Simulation summary

Q: What does PBE give for BaCaTi2O6 in P4/mmm (-2.4% biaxial strain in the (110) plane, other dimensions held)?
A: The strain energy Es is 19.88 meV/atom and the average in-plane stress (σxx + σyy)/2 (tensile > 0) is -11.12 GPa.